formula  system  functional  remark  Fermi level position above the GaN VBM where the stable charge state changes between +2 and +1 [eV]
three-N-backbonded Ga dangling bond plus SH near the interface between Si3N4 and the polar faces of GaN  0.6 Å deep in GaN, interface 1, Ga-face (0001) GaN/Si3N4  r2SCAN  one site in one model; a metastable level in HSE06; the glass itself may hold the carrier; a lower structure may be missing; the passivant also bonds to other atoms; a nearby site is lower; a lower state of another sort isn't counted; its depth differs with its charge; the same calculation in HSE06 missed its lab check  0.51